DFT results

1. ordered GaSb₀.₂₅As₀.₇₅ in P-43m: PBE volume 25 Å³ per atom
2. WMoS₂Se₂ in P3m1, biaxial ε∥ = -0.5%, (0001) plane: PET-OMat-S+D3(BJ) (machine-learned potential) volume 18 Å³ per atom
3. silicon dioxide in P6₂22: PBE calculated band gap 5.5 eV [experiment: SiO2 (amorphous, fused silica): band gap = 9.0 eV (298 K)]
4. WHfSi₂O₈ in Pm: PBE (remark: doubtful) density of states within about 0.4 eV of the Fermi level 0.250 states/eV per atom